Relaxed structures from a DFT study of the O vacancy at the threading screw (c-type) dislocation in ZnO (P63mc)

They can include metastable forms and reference structures, such as a clean host or a free molecule. Learned potentials proposed many of the starting structures, and made any amorphous part.

The defect in the dipole's cell (O335Zn336, charge -2), relaxed in r2SCAN:
671
Lattice="17.7143 -19.567 2.6031 20.9673 19.567 -2.603 0 0 10.4225" pbc="T T T"
O 27.647 12.119 -1.479
O 18.058 12.093 -1.398
O 16.483 14.857 -1.419
O 21.236 12.125 -1.26
O 24.446 12.128 -1.287
O 19.621 14.958 -1.164
Zn 14.754 10.231 -1.063
O 22.836 14.952 -1.105
Zn 16.397 7.47 -0.853
Zn 27.705 10.243 -0.892
Zn 16.392 12.97 -0.863
O 21.215 17.771 -0.855
Zn 18.011 10.224 -0.788
Zn 19.62 7.429 -0.657
Zn 26.101 7.434 -0.743
Zn 21.233 10.246 -0.666
Zn 24.472 10.249 -0.699
Zn 26.091 13.049 -0.699
Zn 18.001 4.644 -0.576
Zn 22.861 7.443 -0.618
Zn 19.612 13.056 -0.648
Zn 22.849 13.05 -0.592
Zn 17.979 15.858 -0.562
Zn 21.249 4.646 -0.459
Zn 24.51 4.642 -0.491
Zn 21.223 15.849 -0.414
Zn 19.648 1.872 -0.227
Zn 22.909 1.866 -0.201
O 5.108 4.659 -0.122
O 31.954 1.785 -0.046
Zn 1.836 0.917 0.078
Zn 5.091 0.903 0.079
Zn 37.231 0.924 0.116
O 8.294 4.775 0.075
Zn 14.612 -0.888 0.178
Zn 24.502 -0.882 0.167
Zn 8.297 0.855 0.174
Zn 33.807 0.944 0.202
O 9.761 2.126 0.152
O 33.932 4.591 0.225
Zn 27.778 -0.796 0.319
O 9.987 7.457 0.414
Zn 16.35 -3.664 0.517
Zn 6.713 3.669 0.488
Zn 26.066 -3.642 0.584
O 11.645 4.644 0.593
O 11.594 10.254 0.569
O 30.975 -4.636 0.716
Zn 11.537 1.527 0.732
O 30.759 4.642 0.746
Zn 8.272 6.574 0.85
O 13.214 7.46 0.783
Zn 27.634 -6.512 0.948
Zn 13.131 -3.586 0.853
Zn 32.391 3.524 0.937
Zn 9.822 3.915 0.911
O 14.811 10.259 0.917
Zn 29.226 -3.753 1.007
O 29.238 7.452 0.954
O 8.272 -4.615 1.085
Zn 30.997 -1.475 1.054
O 13.45 1.989 1.065
O 14.839 4.691 1.132
O 16.431 7.46 1.126
O 27.631 10.248 1.085
O 16.419 13.064 1.112
Zn 11.565 -6.493 1.244
O 32.812 -1.995 1.174
O 9.947 -1.714 1.184
O 27.622 4.63 1.24
Zn 11.533 6.515 1.212
O 26.027 7.447 1.233
O 18.029 10.258 1.189
Zn 30.86 -6.528 1.335
O 19.622 7.428 1.321
O 21.224 10.267 1.314
O 24.429 10.275 1.279
O 19.621 13.098 1.333
O 26.035 13.093 1.282
Zn 9.954 -9.321 1.398
O 5.092 -4.614 1.401
O 18.003 4.605 1.405
Zn 30.914 6.493 1.384
O 22.831 7.443 1.362
Zn 13.134 9.324 1.385
O 22.824 13.089 1.387
O 18.007 15.922 1.421
Zn 9.968 -3.686 1.498
O 29.263 1.754 1.535
O 21.225 4.613 1.522
O 24.447 4.618 1.491
Zn 14.741 12.118 1.545
Zn 8.349 -6.506 1.618
O 6.7 -1.805 1.568
Zn 13.146 3.816 1.642
Zn 29.306 9.323 1.563
O 21.217 15.9 1.565
Zn 32.52 -3.885 1.721
O 3.483 -1.803 1.728
O 35.715 -1.763 1.666
O 16.365 1.766 1.657
O 26.064 1.806 1.7
Zn 29.302 3.753 1.741
Zn 14.753 6.575 1.652
Zn 16.369 9.334 1.707
O 19.607 1.802 1.755
O 22.848 1.806 1.783
Zn 27.691 6.531 1.757
Zn 26.065 9.321 1.828
Zn 17.995 12.112 1.836
Zn 27.666 12.092 1.76
Zn 16.378 14.898 1.816
Zn 17.976 6.509 1.909
Zn 19.607 9.308 1.901
Zn 22.838 9.325 1.946
Zn 24.453 12.13 1.944
Zn 6.755 -3.732 1.996
Zn 16.337 3.714 1.991
Zn 21.222 6.517 2.028
Zn 24.458 6.525 1.989
Zn 21.215 12.124 1.972
O 17.942 -0.997 2.084
O 21.223 -0.983 2.089
O 1.843 0.993 2.062
O 5.112 0.994 2.068
O 37.239 1.01 2.099
Zn 26.092 3.742 2.12
Zn 19.588 14.927 2.07
Zn 22.831 14.918 2.126
Zn 3.503 -3.725 2.165
O 14.577 -1.053 2.212
O 24.504 -0.982 2.15
Zn 11.08 -0.649 2.231
O 8.341 1.022 2.174
O 33.847 1.107 2.216
Zn 19.589 3.726 2.188
Zn 22.841 3.73 2.222
O 27.803 -1.036 2.302
Zn 8.267 -0.92 2.253
Zn 34.095 -0.868 2.315
Zn 14.636 0.955 2.275
O 19.558 -14.913 2.427
O 19.584 -3.757 2.369
O 22.842 -3.751 2.398
Zn 5.117 -0.947 2.426
Zn 27.603 0.934 2.449
Zn 21.205 17.7 2.38
O 16.27 -14.926 2.52
O 16.329 -3.759 2.495
Zn 1.877 -0.936 2.474
Zn 37.325 -0.927 2.476
Zn 30.431 0.612 2.459
Zn 17.967 0.942 2.454
Zn 21.217 0.947 2.503
Zn 24.457 0.961 2.52
O 6.737 3.764 2.478
O 17.937 -12.139 2.625
O 21.194 -12.118 2.594
O 19.576 -9.329 2.636
O 17.961 -6.538 2.608
O 21.205 -6.528 2.558
O 26.091 -3.749 2.565
O 24.418 -12.074 2.715
O 22.815 -9.304 2.672
O 24.458 -6.526 2.666
O 11.543 1.123 2.68
O 14.676 -12.148 2.819
O 16.333 -9.355 2.754
O 14.724 -6.578 2.813
O 13.082 -3.803 2.84
Zn 16.301 -1.81 2.846
Zn 19.578 -1.832 2.801
Zn 22.841 -1.827 2.832
Zn 3.481 1.835 2.788
O 8.338 6.568 2.826
O 26.072 -9.324 2.861
O 27.689 -6.545 2.926
Zn 6.706 1.829 2.897
Zn 35.62 1.837 2.872
O 32.394 3.791 2.924
O 9.943 3.851 2.864
Zn 17.939 -15.874 2.997
Zn 21.187 -15.88 2.979
O 13.095 -9.326 3.023
O 29.299 -3.776 2.985
Zn 26.09 -1.82 2.966
O 30.959 -1.163 2.976
O 9.978 9.311 3.018
O 11.456 -12.123 3.145
Zn 17.975 -4.628 3.118
Zn 21.202 -4.624 3.069
Zn 5.087 4.635 3.099
Zn 14.685 -15.899 3.166
Zn 19.579 -13.083 3.174
Zn 22.8 -13.08 3.221
Zn 19.592 -7.447 3.227
O 11.491 -6.51 3.223
Zn 24.426 -4.623 3.171
Zn 9.815 1.914 3.2
O 11.596 6.492 3.195
Zn 16.344 -13.096 3.281
Zn 17.981 -10.282 3.297
Zn 21.195 -10.262 3.261
Zn 16.387 -7.473 3.347
Zn 22.805 -7.428 3.261
O 30.923 -6.508 3.315
Zn 14.777 -4.675 3.313
Zn 24.397 -10.23 3.383
O 9.882 -9.311 3.375
Zn 26.014 -7.451 3.445
Zn 13.198 -1.936 3.396
Zn 8.246 4.676 3.38
Zn 34.099 4.662 3.4
O 30.846 6.517 3.365
O 13.201 9.282 3.365
Zn 13.111 -13.123 3.536
Zn 14.754 -10.285 3.485
Zn 27.596 -4.662 3.452
O 9.765 -3.837 3.469
Zn 29.202 -1.887 3.465
Zn 32.525 1.949 3.515
O 29.244 9.32 3.544
O 14.815 12.085 3.524
Zn 27.634 -10.247 3.642
Zn 13.165 -7.453 3.646
O 8.248 -6.546 3.598
O 13.144 3.584 3.612
O 14.791 6.454 3.627
Zn 9.917 7.433 3.633
O 32.536 -3.686 3.672
O 29.134 3.864 3.694
O 27.607 6.565 3.737
O 16.415 9.276 3.685
O 27.626 12.114 3.738
Zn 11.551 -10.268 3.808
Zn 29.239 -7.444 3.763
Zn 11.545 -4.617 3.81
Zn 11.473 4.627 3.846
O 26.021 9.332 3.807
Zn 11.529 10.232 3.803
O 18.04 12.091 3.813
O 16.452 14.888 3.794
Zn 30.826 -4.652 3.931
O 18.01 6.46 3.888
O 19.632 9.282 3.879
O 22.831 9.309 3.926
O 24.434 12.149 3.923
Zn 9.951 -7.449 4.017
O 6.673 -3.645 3.986
O 11.347 -1.377 3.951
O 16.382 3.643 3.97
Zn 30.922 4.647 3.976
O 21.227 6.479 4.006
O 24.428 6.489 3.97
Zn 13.119 7.421 4.032
O 21.227 12.128 3.953
O 3.46 -3.669 4.145
O 26.036 3.671 4.109
O 19.609 14.954 4.054
O 22.83 14.963 4.108
O 8.173 -0.784 4.237
O 30.702 1.34 4.154
O 19.605 3.675 4.167
O 22.825 3.678 4.202
Zn 29.31 7.459 4.17
Zn 14.748 10.214 4.15
Zn 9.556 -2.131 4.329
Zn 32.394 -1.82 4.324
O 34.08 -0.788 4.307
O 14.623 0.84 4.274
Zn 12.773 1.717 4.33
Zn 14.689 4.596 4.323
Zn 27.688 10.241 4.328
Zn 16.373 12.994 4.322
Zn 8.273 -4.752 4.367
O 5.052 -0.869 4.406
O 27.554 0.833 4.418
O 17.952 0.889 4.431
Zn 16.351 7.416 4.354
Zn 17.986 10.216 4.416
O 21.195 17.772 4.362
O 1.847 -0.879 4.453
O 37.304 -0.874 4.453
O 21.206 0.896 4.483
O 24.427 0.892 4.499
Zn 27.616 4.788 4.526
Zn 26.044 7.494 4.48
Zn 21.214 10.249 4.547
Zn 24.446 10.275 4.516
Zn 26.081 13.066 4.515
Zn 5.101 -4.644 4.627
Zn 28.959 2.168 4.572
Zn 17.944 4.629 4.638
Zn 19.59 7.428 4.551
Zn 22.829 7.457 4.596
Zn 19.597 13.048 4.564
Zn 22.834 13.061 4.622
Zn 24.441 4.667 4.717
Zn 17.964 15.841 4.661
O 16.359 -1.877 4.835
O 19.606 -1.875 4.783
O 22.863 -1.876 4.813
Zn 16.248 1.847 4.79
O 3.515 1.887 4.77
Zn 21.204 4.653 4.752
Zn 21.213 15.85 4.799
Zn 6.673 -1.861 4.886
Zn 35.652 -1.86 4.872
O 6.81 1.873 4.882
O 35.718 1.911 4.852
O 17.937 -15.798 4.977
O 21.196 -15.806 4.96
O 21.225 -4.648 5.05
Zn 3.467 -1.87 4.967
O 26.143 -1.87 4.953
Zn 19.562 1.872 4.978
Zn 22.809 1.884 5.028
Zn 26.014 1.91 5.023
O 14.677 -15.787 5.142
O 17.971 -4.652 5.098
O 10.145 1.886 5.133
O 5.146 4.654 5.083
O 19.585 -13.03 5.153
O 22.825 -13.023 5.202
O 21.212 -10.233 5.241
O 19.596 -7.443 5.206
O 22.842 -7.43 5.24
O 24.486 -4.646 5.154
O 16.332 -13.03 5.26
O 17.978 -10.256 5.275
O 16.378 -7.489 5.325
O 14.791 -4.77 5.293
Zn 17.983 -0.89 5.306
Zn 21.222 -0.898 5.316
Zn 1.889 0.914 5.292
Zn 5.145 0.903 5.297
Zn 37.34 0.911 5.322
Zn 17.935 -17.722 5.401
O 24.446 -10.223 5.361
O 26.079 -7.456 5.424
O 27.708 -4.676 5.432
O 13.324 -2.122 5.371
Zn 24.465 -0.889 5.365
Zn 14.782 -0.846 5.391
Zn 8.488 0.893 5.378
O 8.407 4.657 5.351
O 34.117 4.778 5.38
O 13.093 -13.007 5.511
O 14.723 -10.239 5.464
O 29.411 -1.872 5.457
Zn 27.689 -0.809 5.544
Zn 34.191 0.877 5.474
O 32.722 2.145 5.458
O 13.098 -7.454 5.63
Zn 19.598 -3.676 5.602
Zn 22.83 -3.678 5.632
O 10.005 7.45 5.613
Zn 19.576 -14.936 5.658
O 29.316 -7.474 5.744
Zn 16.366 -3.662 5.707
Zn 6.739 3.668 5.719
Zn 16.343 -14.939 5.759
Zn 21.193 -12.117 5.826
O 11.491 -10.249 5.788
Zn 17.989 -6.482 5.834
Zn 21.205 -6.479 5.793
O 11.442 -4.64 5.808
Zn 26.051 -3.659 5.809
O 11.638 4.643 5.819
O 11.597 10.251 5.782
Zn 17.981 -12.136 5.859
Zn 19.593 -9.301 5.868
Zn 22.802 -9.287 5.91
Zn 24.431 -6.48 5.899
O 30.937 -4.696 5.911
Zn 11.551 -1.524 5.948
Zn 14.765 -12.12 6.038
Zn 24.389 -12.099 5.963
Zn 16.392 -9.337 5.987
O 9.874 -7.454 6
O 30.834 4.686 5.965
Zn 8.33 6.493 6.045
O 13.204 7.44 6.009
Zn 26.027 -9.315 6.096
Zn 14.81 -6.571 6.064
Zn 13.262 -3.912 6.129
Zn 31.029 1.404 6.105
Zn 9.959 3.585 6.059
O 14.808 10.245 6.128
Zn 27.639 -6.521 6.157
Zn 29.241 -3.74 6.182
O 29.237 7.485 6.154
Zn 13.165 -9.319 6.252
O 8.249 -4.686 6.343
O 9.64 -1.983 6.275
Zn 32.626 3.906 6.267
O 14.82 4.611 6.296
O 16.416 7.433 6.331
O 27.644 10.293 6.307
O 16.435 13.012 6.302
Zn 11.563 -12.118 6.387
Zn 11.553 -6.512 6.427
O 32.502 -1.889 6.366
O 13.141 1.714 6.401
O 18.03 10.233 6.394
O 29.17 1.991 6.511
O 27.644 4.695 6.499
Zn 11.521 6.488 6.45
O 19.626 7.425 6.531
O 26.031 7.476 6.458
O 21.227 10.27 6.526
O 24.432 10.289 6.495
O 19.62 13.098 6.545
O 26.048 13.113 6.494
Zn 9.955 -9.319 6.606
Zn 30.849 -6.553 6.564
O 5.086 -4.598 6.608
Zn 30.753 -1.135 6.647
O 18.005 4.611 6.622
Zn 30.92 6.559 6.576
O 22.836 7.447 6.575
Zn 13.134 9.307 6.597
O 22.83 13.098 6.6
Zn 13.122 3.685 6.71
O 21.237 4.614 6.733
O 24.462 4.621 6.698
O 17.995 15.938 6.655
Zn 32.464 -3.806 6.783
O 16.394 1.808 6.788
Zn 14.742 6.501 6.826
Zn 29.312 9.353 6.777
Zn 14.741 12.102 6.75
O 21.223 15.907 6.778
Zn 8.336 -6.57 6.867
Zn 9.941 -3.812 6.855
O 3.48 -1.792 6.95
O 6.723 -1.758 6.86
O 35.652 -1.796 6.862
Zn 16.365 9.308 6.909
O 19.618 1.809 6.961
O 22.871 1.812 7.008
O 26.141 1.8 6.992
Zn 29.35 3.854 7.012
Zn 27.699 6.593 7.009
Zn 26.076 9.357 7.048
Zn 18.012 12.079 7.047
Zn 16.427 14.802 7.029
Zn 17.976 6.515 7.118
Zn 19.614 9.302 7.112
Zn 6.751 -3.707 7.197
Zn 16.339 3.735 7.213
Zn 21.227 6.518 7.24
Zn 24.466 6.53 7.203
Zn 22.844 9.33 7.159
Zn 21.222 12.129 7.183
Zn 24.466 12.148 7.156
O 17.969 -0.983 7.295
O 21.228 -0.974 7.3
O 24.478 -0.968 7.349
O 1.869 0.995 7.276
O 5.148 1.008 7.282
O 37.285 1.002 7.309
Zn 26.114 3.752 7.334
Zn 19.596 14.931 7.279
Zn 22.844 14.93 7.336
O 17.975 -17.672 7.382
Zn 3.499 -3.717 7.384
O 14.74 -1.016 7.393
Zn 12.014 0.647 7.449
O 34.076 0.971 7.45
O 8.516 1.063 7.412
Zn 19.598 3.732 7.395
Zn 22.856 3.737 7.443
Zn 33.967 -0.967 7.468
Zn 8.449 -0.946 7.479
O 27.735 -0.922 7.529
Zn 14.826 0.925 7.472
O 19.593 -14.907 7.638
O 19.6 -3.749 7.584
O 22.852 -3.744 7.613
Zn 21.228 17.714 7.584
O 16.334 -14.902 7.739
O 16.347 -3.755 7.698
Zn 1.861 -0.935 7.686
Zn 5.118 -0.932 7.652
Zn 37.27 -0.938 7.655
Zn 17.979 0.957 7.652
Zn 21.231 0.956 7.715
Zn 24.506 0.973 7.733
Zn 27.895 1.086 7.698
O 6.755 3.767 7.698
O 17.969 -12.125 7.838
O 21.221 -12.12 7.807
O 19.595 -9.327 7.848
O 17.977 -6.534 7.816
O 21.22 -6.53 7.772
O 26.107 -3.716 7.793
O 31.059 0.352 7.776
O 24.464 -12.114 7.94
O 22.839 -9.315 7.888
O 24.47 -6.519 7.88
O 11.54 -1.12 7.901
O 14.741 -12.075 8.019
O 16.361 -9.329 7.966
O 14.748 -6.561 8.042
Zn 19.595 -1.825 8.021
Zn 3.508 1.842 7.997
Zn 6.788 1.816 8.047
O 10.006 3.808 8.046
O 8.357 6.58 8.02
O 26.083 -9.324 8.075
O 27.702 -6.529 8.137
O 13.142 -3.846 8.082
Zn 16.374 -1.822 8.119
Zn 22.837 -1.821 8.052
Zn 17.979 -15.874 8.214
Zn 21.218 -15.878 8.19
O 13.108 -9.302 8.232
O 29.342 -3.72 8.172
Zn 26.052 -1.776 8.178
Zn 35.686 1.805 8.161
O 32.43 3.645 8.205
Zn 17.994 -4.628 8.321
Zn 21.215 -4.626 8.281
Zn 5.105 4.631 8.321
Zn 14.746 -15.886 8.367
Zn 19.601 -13.08 8.388
Zn 22.822 -13.087 8.439
O 11.49 -12.082 8.37
Zn 19.605 -7.445 8.439
O 11.49 -6.487 8.411
Zn 24.441 -4.615 8.382
Zn 13.268 -1.911 8.424
Zn 32.445 1.65 8.416
O 11.596 6.51 8.431
Zn 16.372 -13.075 8.49
Zn 17.999 -10.273 8.513
Zn 21.211 -10.264 8.474
Zn 22.821 -7.434 8.472
O 30.921 -6.501 8.546
Zn 8.308 4.675 8.518
Zn 24.422 -10.258 8.592
O 9.885 -9.277 8.588
Zn 16.411 -7.459 8.576
Zn 14.838 -4.672 8.598
Zn 27.626 -4.645 8.643
Zn 29.049 -1.855 8.581
Zn 9.892 1.939 8.602
O 30.849 6.462 8.559
O 13.203 9.308 8.576
Zn 14.78 -10.232 8.707
Zn 26.027 -7.449 8.655
O 13.329 3.841 8.681
Zn 34.117 4.58 8.671
O 14.825 12.103 8.73
Zn 13.191 -12.996 8.779
Zn 13.168 -7.428 8.848
O 8.296 -6.45 8.842
O 32.575 -3.775 8.79
O 9.941 -3.581 8.824
O 14.844 6.547 8.807
O 29.253 9.288 8.755
Zn 27.639 -10.263 8.854
Zn 9.917 7.445 8.854
O 16.433 9.315 8.889
Zn 11.559 -10.223 9.024
Zn 29.239 -7.45 8.979
O 29.314 3.54 8.99
Zn 11.545 4.615 9.018
O 27.67 6.452 8.982
O 26.049 9.292 9.023
Zn 11.53 10.249 9.012
Zn 11.611 -4.625 9.061
Zn 30.83 -4.638 9.148
O 18.032 6.473 9.101
O 19.647 9.281 9.091
O 22.846 9.298 9.137
O 6.706 -3.636 9.176
O 11.746 1.391 9.162
O 16.426 3.649 9.204
Zn 30.979 4.605 9.186
O 21.25 6.474 9.218
O 24.457 6.468 9.18
Zn 13.138 7.442 9.223
Zn 9.968 -7.419 9.251
O 26.094 3.65 9.31
O 3.482 -3.664 9.362
O 19.647 3.672 9.375
O 22.873 3.672 9.42
Zn 29.336 7.431 9.402
Zn 8.394 -4.594 9.535
Zn 10.298 -1.715 9.538
O 8.458 -0.829 9.479
O 34.147 -0.762 9.504
O 14.929 0.79 9.456
Zn 13.541 2.134 9.543
Zn 6.737 -7.413 9.57
O 5.133 -0.877 9.628
O 37.341 -0.846 9.64
O 18.057 0.877 9.633
Zn 14.822 4.753 9.58
Zn 32.927 -2.174 9.681
O 1.88 -0.878 9.665
O 21.282 0.892 9.694
O 24.556 0.892 9.713
O 27.947 0.9 9.682
Zn 27.781 4.604 9.688
Zn 5.141 -4.621 9.841
O 19.599 -1.872 10.004
O 22.89 -1.864 10.035
Zn 6.833 -1.839 9.993
Zn 29.742 1.832 9.989
O 3.466 1.885 9.979
O 6.721 1.887 10.036
O 16.293 -1.865 10.105
Zn 35.731 -1.818 10.105
Zn 16.428 1.864 10.106
Zn 26.236 1.858 10.13
O 17.951 -15.803 10.196
O 21.21 -15.799 10.17
Zn 3.519 -1.857 10.167
O 26.203 -1.836 10.165
O 35.514 1.861 10.152
O 17.947 -4.647 10.305
O 21.223 -4.642 10.262
O 14.691 -15.828 10.357
O 19.581 -13.023 10.367
O 22.828 -13.025 10.417
O 19.584 -7.436 10.419
O 24.496 -4.633 10.363
O 12.96 -1.882 10.357
O 16.327 -13.034 10.472
O 17.96 -10.242 10.492
O 21.207 -10.228 10.453
O 22.841 -7.423 10.451
O 29.455 -1.918 10.486
Zn 17.957 -0.896 10.522
Zn 21.229 -0.902 10.529
Zn 17.961 -17.73 10.623
O 24.445 -10.219 10.568
O 16.336 -7.453 10.553
O 26.079 -7.449 10.634
O 14.686 -4.656 10.569
O 27.721 -4.67 10.625
O 14.71 -10.254 10.687
O 13.091 -13.079 10.758
O 27.695 -10.245 10.834
O 13.082 -7.454 10.829
Zn 19.587 -3.68 10.812
Zn 22.833 -3.675 10.841
Zn 19.587 -14.932 10.869
Zn 16.348 -14.944 10.957
Zn 21.197 -12.115 11.037
O 11.488 -10.267 11.002
O 29.32 -7.451 10.959
Zn 21.2 -6.476 11.002
O 11.453 -4.645 11.034
Zn 17.973 -12.128 11.068
Zn 19.586 -9.297 11.08
Zn 22.803 -9.283 11.116
Zn 17.975 -6.477 11.053
Zn 24.431 -6.47 11.108
Zn 24.403 -12.102 11.16
Zn 16.37 -9.314 11.201
O 9.885 -7.451 11.227
Zn 14.758 -12.137 11.264
Zn 26.025 -9.31 11.304
Zn 14.754 -6.495 11.262
Zn 13.156 -9.311 11.467
Zn 11.558 -12.139 11.591
O 17.899 -17.681 12.607
